DFT results

With transition-state theory on r2SCAN+rVV10, we obtain for the reaction Si-O + H2O → Si-OH + H-O of one molecule with one Si-O bond in methyl-terminated OSG (SiCOH) with Me/Si ≈ 0.67 (Si$_{27}$C$_{18}$O$_{45}$H$_{54}$ cell) (at one 1.63 Å bond picked as typical, with the attacked Si bonded to 3 O and 1 C, and the leaving O to 2 Si at an angle of 145° to the bond) (remark: not checked against measurements; the glass is a bond-switching model; no tunnelling or back reaction) a log10(A/s⁻¹) at 900 °C (ZPE term included in A) of 11.9.
Calculations on the reaction Si-O + NH3 → Si-NH2 + H-O of one molecule with one Si-O bond in amorphous SiOₓ with x = 1.75 (modelled as Si40O70) (at one 1.63 Å bond picked for a low product, with the attacked Si bonded to 4 O, and the leaving O to 2 Si at an angle of 139° to the bond) with transition-state theory on r2SCAN+rVV10 (remark: not checked against measurements; the glass is a bond-switching model; no tunnelling or back reaction) yield a log10(A/s⁻¹) at 25 °C (ZPE term included in A) of 11.1, a decadic logarithm of the rate coefficient in s⁻¹ for a molecule in the site neighbouring the bond at 400 °C of 3.7, a log₁₀ of the pseudo-first-order rate constant per bond in s⁻¹, in equilibrium with gas at 1 bar and 400 °C of 0.0, a log10(A/s⁻¹) at 400 °C (ZPE term included in A) of 11.0, a decadic logarithm of the rate coefficient in s⁻¹ for a molecule in the site neighbouring the bond at 900 °C of 6.7 and a log₁₀ of the pseudo-first-order rate constant per bond in s⁻¹, in equilibrium with gas at 1 bar and 900 °C of 2.1.
With transition-state theory on r2SCAN+rVV10, we obtain for the reaction Si-N + HF → Si-F + H-N of one molecule with one Si-N bond in amorphous Si4O5N2 (at one 1.84 Å bond picked for a low product, with the attacked Si bonded to 3 O and 1 N, and the leaving N to 3 Si at angles of 110° and 142° to the bond) (remark: not checked against measurements; a learned potential made the glass; rough, as the saddle's unstable mode wasn't resolved; no tunnelling or back reaction) a log10(A/s⁻¹) at 25 °C (ZPE term included in A) of 13.4, a decadic logarithm of the rate coefficient in s⁻¹ for a molecule in the site neighbouring the bond at 400 °C of 10.6, a log₁₀ of the pseudo-first-order rate constant per bond in s⁻¹, in equilibrium with gas at 1 bar and 400 °C of 4.0, a log10(A/s⁻¹) at 400 °C (ZPE term included in A) of 13.1, a decadic logarithm of the rate coefficient in s⁻¹ for a molecule in the site neighbouring the bond at 900 °C of 11.5 and a log₁₀ of the pseudo-first-order rate constant per bond in s⁻¹, in equilibrium with gas at 1 bar and 900 °C of 4.7.
Calculations on the reaction Si-H + CH3OH → Si-OCH3 + H2 of one molecule with one Si-H bond in amorphous SiN:H containing 20 at.% hydrogen (modeled as Si$_{44}$N$_{62}$H$_{26}$) (at one 1.47 Å bond picked as typical, with the attacked Si bonded to H at 1.47, N at 1.69, N at 1.70 and N at 1.71 Å, and the leaving H to 1 Si) with transition-state theory on r2SCAN+rVV10 (remark: not checked against measurements; the glass is a bond-switching model; no tunnelling or back reaction) yield a log10(A/s⁻¹) at 900 °C (ZPE term included in A) of 11.3.
Calculations on the reaction Si-H + H2 → Si-H + H2 of one molecule with one Si-H bond in hydrogenated amorphous silicon carbide (SiC:H) with 42% H (modelled as Si40C44H60) (at one 1.48 Å bond picked as typical, with the attacked Si bonded to H at 1.48, C at 1.84, C at 1.88 and C at 1.95 Å, and the leaving H to 1 Si) with transition-state theory on r2SCAN+rVV10 (remark: not checked against measurements; the glass is a bond-switching model; other bonds change too; no tunnelling or back reaction) yield a log10(A/s⁻¹) at 900 °C (ZPE term included in A) of 10.7.
Calculations on the reaction P=O + NH3 → P(NH2)-OH of one molecule with one P=O bond in phosphosilicate glass with one P to eight Si (modelled as Si32P4O74) (at one 1.45 Å bond picked for a low transition state, with the attacked P bonded to 4 O, and the double bond's O to 1 P) with transition-state theory on r2SCAN+rVV10 (remark: not checked against measurements; the glass is a bond-switching model; other bonds change too; includes the molecule's move from another atom, where it may react more easily; no tunnelling or back reaction) yield a log10(A/s⁻¹) at 25 °C (ZPE term included in A) of 16.0, a decadic logarithm of the rate coefficient in s⁻¹ for a molecule in the site neighbouring the bond at 400 °C of 2.6, a log10(A/s⁻¹) at 400 °C (ZPE term included in A) of 14.7, a decadic logarithm of the rate coefficient in s⁻¹ for a molecule in the site neighbouring the bond at 900 °C of 7.4 and a log10(A/s⁻¹) at 900 °C (ZPE term included in A) of 14.3.
With transition-state theory on r2SCAN+rVV10, we obtain for the reaction Si-O + H2O → Si-OH + H-O of one molecule with one Si-O bond in SiO$_{2}$ in non-crystalline form (at one 1.65 Å bond picked for a low product, with the attacked Si bonded to 4 O, and the leaving O to 2 Si at an angle of 157° to the bond) (remark: not checked against measurements; a learned potential made the glass; no tunnelling or back reaction) a log10(A/s⁻¹) at 900 °C (ZPE term included in A) of 13.4.
With transition-state theory on r2SCAN+rVV10, we obtain for the reaction Si-O + H2O → Si-OH + H-O of one molecule with one Si-O bond in H-containing amorphous SiOCN (11 at.% H, simulated as Si$_{40}$O$_{40}$N$_{18}$C$_{10}$H$_{14}$) (at one 1.63 Å bond picked as typical, with the attacked Si bonded to 2 O, 1 N and 1 C, and the leaving O to 2 Si at an angle of 126° to the bond) (remark: not checked against measurements; the glass is a bond-switching model; the attacked bond doesn't fully break; no tunnelling or back reaction) a log10(A/s⁻¹) at 25 °C (ZPE term included in A) of 13.7, a decadic logarithm of the rate coefficient in s⁻¹ for a molecule in the site neighbouring the bond at 400 °C of -2.8, a log₁₀ of the pseudo-first-order rate constant per bond in s⁻¹, in equilibrium with gas at 1 bar and 400 °C of -4.5, a log10(A/s⁻¹) at 400 °C (ZPE term included in A) of 12.7, a decadic logarithm of the rate coefficient in s⁻¹ for a molecule in the site neighbouring the bond at 900 °C of 3.4 and a log₁₀ of the pseudo-first-order rate constant per bond in s⁻¹, in equilibrium with gas at 1 bar and 900 °C of -0.3.